InGaZnO₄ in the amorphous phase, O atom (neighbours Ga at 1.84 Å (which has 4 O), Ga at 1.89 Å (3 O), Zn at 1.92 Å (5 O); 2.82 Å from the defect) at an O vacancy (charge +1; the missing O was bonded to 1 In and 3 Ga; nearest metals Ga at 2.0 Å, Ga at 2.3 Å, Ga at 2.4 Å, In at 2.5 Å and Ga at 3.7 Å)
functional: r2SCAN meta-GGA
remark: not checked against measurements; a learned potential made the glass; it may ionize in a larger cell; this form is never the stable one in HSE06
isotropic ¹⁷O hyperfine coupling: -61.8 MHz
principal ¹⁷O hyperfine value (smallest in size): -54.2 MHz
principal ¹⁷O hyperfine value (middle in size): -54.5 MHz
principal ¹⁷O hyperfine value (largest in size): -76.7 MHz

non-crystalline In-Ga oxide of metal composition In:Ga = 1:5, O atom (neighbours Ga at 1.77 Å (which has 3 O), Ga at 1.78 Å (4 O); 2.85 Å from the defect) at an O vacancy holding two H (charge +1; as H2; the missing O was bonded to 1 In and 2 Ga; nearest metals Ga at 1.9 Å, Ga at 2.2 Å, In at 2.4 Å, Ga at 3.3 Å and Ga at 3.6 Å)
functional: LAK on r2SCAN geometries
remark: not checked against measurements; a learned potential made the glass; this form is never the stable one in HSE06
isotropic ¹⁷O hyperfine coupling: -31.1 MHz
principal ¹⁷O hyperfine value (smallest in size): -16.8 MHz
principal ¹⁷O hyperfine value (middle in size): -17.8 MHz
principal ¹⁷O hyperfine value (largest in size): -58.6 MHz

non-crystalline Ga-Zn oxide of metal composition Ga:Zn = 2:1, O atom (neighbours Ga at 1.85 Å (which has 3 O), Ga at 1.97 Å (5 O), Zn at 2.06 Å (4 O), Ga at 2.17 Å (5 O); 3.34 Å from the defect) at an O vacancy (charge +1; the missing O was bonded to 2 Ga and 2 Zn; nearest metals Ga at 1.8 Å, Zn at 2.1 Å, Ga at 2.4 Å, Zn at 2.5 Å and Ga at 3.4 Å)
functional: r2SCAN meta-GGA
remark: not checked against measurements; a learned potential made the glass; this form is never the stable one in HSE06
isotropic ¹⁷O hyperfine coupling: -50.2 MHz
principal ¹⁷O hyperfine value (smallest in size): -39.7 MHz
principal ¹⁷O hyperfine value (middle in size): -40.1 MHz
principal ¹⁷O hyperfine value (largest in size): -70.8 MHz

amorphous multicomponent oxide with In, Ga and Zn cations in a mole ratio of 3:1:2, O atom (neighbours Ga at 1.91 Å (which has 4 O), Zn at 2.05 Å (4 O), Zn at 2.09 Å (4 O), In at 2.22 Å (4 O); 3.13 Å from the defect) at an O vacancy (charge +1; the missing O was bonded to 2 In and 1 Ga; nearest metals Ga at 1.7 Å, In at 2.1 Å, In at 2.4 Å, Ga at 3.4 Å and Zn at 3.5 Å)
functional: r2SCAN meta-GGA
remark: not checked against measurements; a learned potential made the glass; this form is never the stable one in HSE06
isotropic ¹⁷O hyperfine coupling: -48.9 MHz
principal ¹⁷O hyperfine value (smallest in size): -40.6 MHz
principal ¹⁷O hyperfine value (middle in size): -40.8 MHz
principal ¹⁷O hyperfine value (largest in size): -65.2 MHz

amorphous In-Ga oxide (In:Ga = 1:1), O atom (neighbours Ga at 1.84 Å (which has 4 O), In at 2.16 Å (3 O), In at 2.17 Å (5 O); 3.11 Å from the defect) at interstitial H (charge 0; as a hydroxyl; nearest metals Ga at 2.4 Å, Ga at 2.6 Å, In at 2.7 Å, In at 2.8 Å and Ga at 2.8 Å)
functional: r2SCAN meta-GGA
remark: not checked against measurements; a learned potential made the glass; this form is never the stable one in HSE06
isotropic ¹⁷O hyperfine coupling: -46.7 MHz
principal ¹⁷O hyperfine value (smallest in size): -34.8 MHz
principal ¹⁷O hyperfine value (middle in size): -35.1 MHz
principal ¹⁷O hyperfine value (largest in size): -70.2 MHz

amorphous multicomponent oxide with In, Ga and Zn cations in a mole ratio of 1:1:2, O atom (neighbours Ga at 1.85 Å (which has 3 O), Ga at 1.86 Å (4 O), Zn at 1.97 Å (4 O); 3.17 Å from the defect) at an O vacancy (charge +1; the missing O was bonded to 1 Ga and 2 Zn; nearest metals Ga at 1.9 Å, Zn at 2.1 Å, Zn at 2.5 Å, Zn at 3.2 Å and Ga at 3.3 Å)
functional: r2SCAN meta-GGA
remark: not checked against measurements; a learned potential made the glass; this form is never the stable one in HSE06
isotropic ¹⁷O hyperfine coupling: -45.4 MHz
principal ¹⁷O hyperfine value (smallest in size): -34.1 MHz
principal ¹⁷O hyperfine value (middle in size): -34.5 MHz
principal ¹⁷O hyperfine value (largest in size): -67.6 MHz

non-crystalline Ga-Zn oxide of metal composition Ga:Zn = 1:2, O atom (neighbours Zn at 1.88 Å (which has 4 O), Zn at 1.98 Å (4 O), Ga at 2.09 Å (4 O), Zn at 2.10 Å (4 O); 3.03 Å from the defect) at an O vacancy (charge +1; the missing O was bonded to 1 Ga and 3 Zn; nearest metals Ga at 1.9 Å, Zn at 2.2 Å, Zn at 2.3 Å, Zn at 2.5 Å and Zn at 3.5 Å)
functional: LAK on r2SCAN geometries
remark: not checked against measurements; a learned potential made the glass; it may ionize in a larger cell; this form is never the stable one in HSE06
isotropic ¹⁷O hyperfine coupling: -90.0 MHz
principal ¹⁷O hyperfine value (smallest in size): -82.0 MHz
principal ¹⁷O hyperfine value (middle in size): -82.0 MHz
principal ¹⁷O hyperfine value (largest in size): -106 MHz

amorphous multicomponent oxide with In, Ga and Zn cations in a mole ratio of 1:3:2, O atom (neighbours Ga at 1.91 Å (which has 3 O), Ga at 2.00 Å (5 O), Zn at 2.05 Å (4 O), Zn at 2.17 Å (4 O); 3.16 Å from the defect) at an O vacancy (charge +1; the missing O was bonded to 1 In, 1 Ga and 2 Zn; nearest metals Ga at 1.6 Å, Zn at 1.9 Å, Zn at 2.3 Å, In at 2.7 Å and Ga at 3.5 Å)
functional: LAK on r2SCAN geometries
remark: not checked against measurements; a learned potential made the glass; this form is never the stable one in HSE06
isotropic ¹⁷O hyperfine coupling: -45.0 MHz
principal ¹⁷O hyperfine value (smallest in size): -34.6 MHz
principal ¹⁷O hyperfine value (middle in size): -34.8 MHz
principal ¹⁷O hyperfine value (largest in size): -65.6 MHz

non-crystalline In-Zn oxide of metal composition In:Zn = 1:3, O atom (neighbours Zn at 1.91 Å (which has 4 O), Zn at 1.92 Å (3 O), Zn at 2.12 Å (5 O), Zn at 2.15 Å (5 O); 3.43 Å from the defect) at an O vacancy (charge +1; the missing O was bonded to 1 In and 3 Zn; nearest metals Zn at 1.9 Å, Zn at 2.0 Å, Zn at 2.4 Å, In at 2.6 Å and Zn at 3.1 Å)
functional: r2SCAN meta-GGA
remark: not checked against measurements; a learned potential made the glass; it may ionize in a larger cell; this form is never the stable one in HSE06
isotropic ¹⁷O hyperfine coupling: -20.2 MHz
principal ¹⁷O hyperfine value (smallest in size): -14.2 MHz
principal ¹⁷O hyperfine value (middle in size): -14.4 MHz
principal ¹⁷O hyperfine value (largest in size): -32.1 MHz

amorphous multicomponent oxide with In, Ga and Zn cations in a mole ratio of 4:2:3, O atom (neighbours Ga at 1.83 Å (which has 3 O), Zn at 2.17 Å (4 O), In at 2.21 Å (5 O), In at 2.22 Å (6 O); 3.08 Å from the defect) at an O vacancy (charge +1; the missing O was bonded to 1 In, 1 Ga and 2 Zn; nearest metals Ga at 1.7 Å, Zn at 2.1 Å, Zn at 2.2 Å, In at 2.4 Å and Zn at 3.5 Å)
functional: r2SCAN meta-GGA
remark: not checked against measurements; a learned potential made the glass; this form is never the stable one in HSE06
isotropic ¹⁷O hyperfine coupling: -29.7 MHz
principal ¹⁷O hyperfine value (smallest in size): -18.1 MHz
principal ¹⁷O hyperfine value (middle in size): -18.2 MHz
principal ¹⁷O hyperfine value (largest in size): -52.6 MHz

amorphous Ga-Zn oxide (Ga:Zn = 1:1), O atom (neighbours Ga at 1.83 Å (which has 3 O), Ga at 1.84 Å (4 O), Zn at 2.00 Å (4 O); 3.09 Å from the defect) at an O vacancy (charge +1; the missing O was bonded to 2 Ga and 1 Zn; nearest metals Ga at 1.8 Å, Ga at 1.9 Å, Zn at 2.6 Å, Ga at 3.5 Å and Ga at 3.8 Å)
functional: HSE06 on r2SCAN geometries
remark: not checked against measurements; a learned potential made the glass; this form is never the stable one in HSE06
isotropic ¹⁷O hyperfine coupling: -26.9 MHz
principal ¹⁷O hyperfine value (smallest in size): -18.4 MHz
principal ¹⁷O hyperfine value (middle in size): -18.8 MHz
principal ¹⁷O hyperfine value (largest in size): -43.3 MHz

amorphous multicomponent oxide with In, Ga and Zn cations in a mole ratio of 1:1:4, O atom (neighbours Zn at 1.84 Å (which has 3 O), Zn at 1.94 Å (4 O), Zn at 1.95 Å (4 O); 2.95 Å from the defect) at an O vacancy (charge +1; the missing O was bonded to 1 Ga and 3 Zn; nearest metals Ga at 1.7 Å, Zn at 1.7 Å, Zn at 2.2 Å, Zn at 2.6 Å and Zn at 2.9 Å)
functional: r2SCAN meta-GGA
remark: not checked against measurements; a learned potential made the glass; this form is never the stable one in HSE06
isotropic ¹⁷O hyperfine coupling: -20.8 MHz
principal ¹⁷O hyperfine value (smallest in size): -6.2 MHz
principal ¹⁷O hyperfine value (middle in size): -6.5 MHz
principal ¹⁷O hyperfine value (largest in size): -49.6 MHz

non-crystalline In-Zn oxide of metal composition In:Zn = 2:1, O atom (neighbours Zn at 2.01 Å (which has 4 O), In at 2.17 Å (6 O), In at 2.18 Å (5 O), In at 2.32 Å (6 O); 2.54 Å from the defect) at interstitial H (charge 0; as H on metal; nearest metals Zn at 1.7 Å, In at 2.3 Å, Zn at 2.4 Å, Zn at 2.6 Å and In at 3.2 Å)
functional: LAK on r2SCAN geometries
remark: a learned potential made the glass; the structure isn't a minimum in HSE06; this form is never the stable one in HSE06
isotropic ¹⁷O hyperfine coupling: -32.9 MHz
principal ¹⁷O hyperfine value (smallest in size): -10.4 MHz
principal ¹⁷O hyperfine value (middle in size): -10.5 MHz
principal ¹⁷O hyperfine value (largest in size): -78.0 MHz

amorphous multicomponent oxide with In, Ga and Zn cations in a mole ratio of 1:4:1, O atom (neighbours Ga at 1.86 Å (which has 5 O), Ga at 1.96 Å (5 O), Zn at 2.00 Å (5 O); 2.21 Å from the defect) at an O vacancy holding one H (charge 0; as H on metal; the missing O was bonded to 2 Ga; nearest metals Ga at 1.8 Å, Ga at 2.5 Å, Zn at 2.7 Å, Ga at 2.8 Å and Zn at 3.0 Å)
functional: r2SCAN meta-GGA
remark: not checked against measurements; a learned potential made the glass; this form is never the stable one in HSE06
isotropic ¹⁷O hyperfine coupling: -74.0 MHz
principal ¹⁷O hyperfine value (smallest in size): -49.0 MHz
principal ¹⁷O hyperfine value (middle in size): -50.0 MHz
principal ¹⁷O hyperfine value (largest in size): -121 MHz

Ga₂O₃ in the amorphous phase, O atom (neighbours Ga at 1.89 Å (which has 4 O), Ga at 1.93 Å (4 O), Ga at 2.00 Å (5 O); 2.53 Å from the defect) at an O vacancy (charge +1; the missing O was bonded to 3 Ga; nearest metals Ga at 1.8 Å, Ga at 1.8 Å, Ga at 2.8 Å, Ga at 3.1 Å and Ga at 3.6 Å)
functional: HSE06 on r2SCAN geometries
remark: not checked against measurements; a learned potential made the glass; this form is never the stable one in HSE06
isotropic ¹⁷O hyperfine coupling: -104 MHz
principal ¹⁷O hyperfine value (smallest in size): -87.0 MHz
principal ¹⁷O hyperfine value (middle in size): -88.0 MHz
principal ¹⁷O hyperfine value (largest in size): -136 MHz

amorphous multicomponent oxide with In, Ga and Zn cations in a mole ratio of 2:1:2, O atom (neighbours Zn at 1.99 Å (which has 4 O), In at 2.10 Å (5 O), In at 2.17 Å (6 O), In at 2.18 Å (5 O); 2.84 Å from the defect) at an O vacancy (charge +1; the missing O was bonded to 2 In and 1 Zn; nearest metals In at 2.0 Å, In at 2.1 Å, Zn at 2.3 Å, Zn at 2.9 Å and Ga at 3.6 Å)
functional: HSE06 on r2SCAN geometries
remark: not checked against measurements; a learned potential made the glass; it may ionize in a larger cell; this form is never the stable one in HSE06
isotropic ¹⁷O hyperfine coupling: -73.0 MHz
principal ¹⁷O hyperfine value (smallest in size): -65.7 MHz
principal ¹⁷O hyperfine value (middle in size): -65.8 MHz
principal ¹⁷O hyperfine value (largest in size): -87.7 MHz

amorphous multicomponent oxide with In, Ga and Zn cations in a mole ratio of 1:2:1, O atom (neighbours Zn at 1.96 Å (which has 5 O), In at 2.06 Å (4 O), In at 2.10 Å (6 O); 3.04 Å from the defect) at an O vacancy holding one H (charge 0; as H on metal; the missing O was bonded to 2 In and 1 Ga; nearest metals Zn at 1.7 Å, Ga at 1.9 Å, In at 2.4 Å, In at 2.5 Å and In at 3.8 Å)
functional: LAK on r2SCAN geometries
remark: not checked against measurements; a learned potential made the glass; it may ionize in a larger cell; this form is never the stable one in HSE06
isotropic ¹⁷O hyperfine coupling: -14.3 MHz
principal ¹⁷O hyperfine value (smallest in size): -9.1 MHz
principal ¹⁷O hyperfine value (middle in size): -9.2 MHz
principal ¹⁷O hyperfine value (largest in size): -24.7 MHz

non-crystalline In-Zn oxide of metal composition In:Zn = 1:2, O atom (neighbours Zn at 1.95 Å (which has 4 O), Zn at 1.97 Å (4 O), In at 2.19 Å (6 O), In at 2.30 Å (6 O); 2.44 Å from the defect) at interstitial H (charge 0; as H on metal; nearest metals Zn at 1.7 Å, In at 2.4 Å, Zn at 2.8 Å, In at 2.9 Å and Zn at 3.1 Å)
functional: r2SCAN meta-GGA
remark: a learned potential made the glass; the structure isn't a minimum in HSE06; this form is never the stable one in HSE06
isotropic ¹⁷O hyperfine coupling: -35.7 MHz
principal ¹⁷O hyperfine value (smallest in size): -7.3 MHz
principal ¹⁷O hyperfine value (middle in size): -7.7 MHz
principal ¹⁷O hyperfine value (largest in size): -92.0 MHz

non-crystalline Ga-Zn oxide of metal composition Ga:Zn = 5:1, O atom (neighbours Ga at 1.89 Å (which has 4 O), Ga at 1.89 Å (3 O), Ga at 1.90 Å (4 O); 3.35 Å from the defect) at an O vacancy holding one H (charge 0; as H on metal; the missing O was bonded to 3 Ga; nearest metals Ga at 1.7 Å, Ga at 1.9 Å, Ga at 2.1 Å, Ga at 3.4 Å and Ga at 3.5 Å)
functional: r2SCAN meta-GGA
remark: not checked against measurements; a learned potential made the glass; it may ionize in a larger cell; this form is never the stable one in HSE06
isotropic ¹⁷O hyperfine coupling: -63.9 MHz
principal ¹⁷O hyperfine value (smallest in size): -58.7 MHz
principal ¹⁷O hyperfine value (middle in size): -58.8 MHz
principal ¹⁷O hyperfine value (largest in size): -74.2 MHz

non-crystalline In-Ga oxide of metal composition In:Ga = 1:2, O atom (neighbours Ga at 1.86 Å (which has 4 O), Ga at 1.88 Å (5 O), In at 2.14 Å (5 O); 2.71 Å from the defect) at an O vacancy (charge +1; the missing O was bonded to 2 In and 1 Ga; nearest metals Ga at 1.7 Å, In at 2.0 Å, In at 2.3 Å, Ga at 3.4 Å and Ga at 3.4 Å)
functional: r2SCAN meta-GGA
remark: not checked against measurements; a learned potential made the glass; this form is never the stable one in HSE06
isotropic ¹⁷O hyperfine coupling: -56.2 MHz
principal ¹⁷O hyperfine value (smallest in size): -48.5 MHz
principal ¹⁷O hyperfine value (middle in size): -48.7 MHz
principal ¹⁷O hyperfine value (largest in size): -71.4 MHz

amorphous In-Zn oxide (In:Zn = 1:5), O atom (neighbours Zn at 1.90 Å (which has 3 O), Zn at 2.04 Å (4 O), Zn at 2.07 Å (4 O), In at 2.25 Å (5 O); 2.16 Å from the defect) at an O vacancy (charge +1; the missing O was bonded to 4 Zn; nearest metals Zn at 1.9 Å, Zn at 1.9 Å, Zn at 2.0 Å, Zn at 2.1 Å and Zn at 3.5 Å)
functional: r2SCAN meta-GGA
remark: not checked against measurements; a learned potential made the glass; it may ionize in a larger cell; this form is never the stable one in HSE06
isotropic ¹⁷O hyperfine coupling: -43.2 MHz
principal ¹⁷O hyperfine value (smallest in size): -36.2 MHz
principal ¹⁷O hyperfine value (middle in size): -36.5 MHz
principal ¹⁷O hyperfine value (largest in size): -56.8 MHz

amorphous multicomponent oxide with In, Ga and Zn cations in a mole ratio of 5:1:6, O atom (neighbours Zn at 2.02 Å (which has 4 O), Zn at 2.03 Å (4 O), In at 2.21 Å (6 O), In at 2.31 Å (5 O); 3.19 Å from the defect) at an O vacancy (charge +1; the missing O was bonded to 2 In and 2 Zn; nearest metals In at 2.0 Å, Zn at 2.0 Å, In at 2.5 Å, Zn at 2.7 Å and Zn at 3.1 Å)
functional: r2SCAN meta-GGA
remark: not checked against measurements; a learned potential made the glass; it may ionize in a larger cell; this form is never the stable one in HSE06
isotropic ¹⁷O hyperfine coupling: -56.3 MHz
principal ¹⁷O hyperfine value (smallest in size): -50.6 MHz
principal ¹⁷O hyperfine value (middle in size): -50.6 MHz
principal ¹⁷O hyperfine value (largest in size): -67.7 MHz

amorphous multicomponent oxide with In, Ga and Zn cations in a mole ratio of 2:1:1, O atom (neighbours Ga at 1.91 Å (which has 4 O), Zn at 1.99 Å (4 O), Zn at 2.09 Å (4 O), In at 2.24 Å (5 O); 2.89 Å from the defect) at an O vacancy (charge +1; the missing O was bonded to 2 In and 2 Zn; nearest metals Zn at 2.2 Å, In at 2.2 Å, In at 2.3 Å, Zn at 2.5 Å and Zn at 3.5 Å)
functional: HSE06 on r2SCAN geometries
remark: not checked against measurements; a learned potential made the glass; it may ionize in a larger cell; this form is never the stable one in HSE06
isotropic ¹⁷O hyperfine coupling: -63.5 MHz
principal ¹⁷O hyperfine value (smallest in size): -56.7 MHz
principal ¹⁷O hyperfine value (middle in size): -57.1 MHz
principal ¹⁷O hyperfine value (largest in size): -76.8 MHz

amorphous multicomponent oxide with In, Ga and Zn cations in a mole ratio of 1:3:6, O atom (neighbours Ga at 1.82 Å (which has 3 O), Zn at 1.88 Å (3 O), Zn at 1.94 Å (4 O); 3.16 Å from the defect) at an O vacancy holding one H (charge 0; as H on metal; the missing O was bonded to 1 Ga and 3 Zn; nearest metals Ga at 1.8 Å, Zn at 1.9 Å, Zn at 2.4 Å, Zn at 2.7 Å and Ga at 2.9 Å)
functional: HSE06 on r2SCAN geometries
remark: not checked against measurements; a learned potential made the glass; it may ionize in a larger cell; this form is never the stable one in HSE06
isotropic ¹⁷O hyperfine coupling: -76.0 MHz
principal ¹⁷O hyperfine value (smallest in size): -62.0 MHz
principal ¹⁷O hyperfine value (middle in size): -62.0 MHz
principal ¹⁷O hyperfine value (largest in size): -104 MHz

non-crystalline In-Zn oxide of metal composition In:Zn = 1:1, O atom (neighbours Zn at 1.93 Å (which has 4 O), Zn at 1.95 Å (4 O), Zn at 1.96 Å (3 O), In at 2.29 Å (6 O); 3.34 Å from the defect) at an O vacancy (charge +1; the missing O was bonded to 1 In and 2 Zn; nearest metals Zn at 1.7 Å, Zn at 1.9 Å, In at 2.4 Å, In at 3.4 Å and Zn at 3.6 Å)
functional: HSE06 on r2SCAN geometries
remark: not checked against measurements; a learned potential made the glass; it may ionize in a larger cell; this form is never the stable one in HSE06
isotropic ¹⁷O hyperfine coupling: -36.3 MHz
principal ¹⁷O hyperfine value (smallest in size): -26.9 MHz
principal ¹⁷O hyperfine value (middle in size): -27.2 MHz
principal ¹⁷O hyperfine value (largest in size): -54.7 MHz

amorphous Ga-Zn oxide (Ga:Zn = 1:5), O atom (neighbours Ga at 1.80 Å (which has 3 O), Zn at 1.94 Å (4 O), Zn at 2.00 Å (5 O); 3.05 Å from the defect) at an O vacancy (charge +1; the missing O was bonded to 2 Ga and 1 Zn; nearest metals Ga at 1.4 Å, Ga at 1.7 Å, Zn at 2.6 Å, Zn at 3.1 Å and Zn at 3.2 Å)
functional: r2SCAN meta-GGA
remark: not checked against measurements; a learned potential made the glass; the structure isn't a minimum in HSE06; this form is never the stable one in HSE06
isotropic ¹⁷O hyperfine coupling: -18.1 MHz
principal ¹⁷O hyperfine value (smallest in size): -5.2 MHz
principal ¹⁷O hyperfine value (middle in size): -5.4 MHz
principal ¹⁷O hyperfine value (largest in size): -43.8 MHz

amorphous multicomponent oxide with In, Ga and Zn cations in a mole ratio of 4:1:1, O atom (neighbours In at 2.10 Å (which has 4 O), In at 2.12 Å (4 O), In at 2.27 Å (6 O), In at 2.36 Å (6 O); 2.73 Å from the defect) at an O vacancy (charge +1; the missing O was bonded to 4 In; nearest metals In at 1.8 Å, In at 2.1 Å, In at 2.2 Å, In at 2.6 Å and In at 3.6 Å)
functional: LAK on r2SCAN geometries
remark: not checked against measurements; a learned potential made the glass; this form is never the stable one in HSE06
isotropic ¹⁷O hyperfine coupling: -60.0 MHz
principal ¹⁷O hyperfine value (smallest in size): -48.1 MHz
principal ¹⁷O hyperfine value (middle in size): -48.5 MHz
principal ¹⁷O hyperfine value (largest in size): -83.5 MHz

In₂O₃ in the amorphous phase, O atom (neighbours In at 2.06 Å (which has 5 O), In at 2.09 Å (5 O), In at 2.13 Å (6 O); 2.43 Å from the defect) at an O vacancy (charge +1; the missing O was bonded to 4 In; nearest metals In at 1.9 Å, In at 2.2 Å, In at 2.3 Å, In at 2.6 Å and In at 3.6 Å)
functional: r2SCAN meta-GGA
remark: not checked against measurements; a learned potential made the glass; it may ionize in a larger cell; this form is never the stable one in HSE06
isotropic ¹⁷O hyperfine coupling: -38.0 MHz
principal ¹⁷O hyperfine value (smallest in size): -32.4 MHz
principal ¹⁷O hyperfine value (middle in size): -32.4 MHz
principal ¹⁷O hyperfine value (largest in size): -49.1 MHz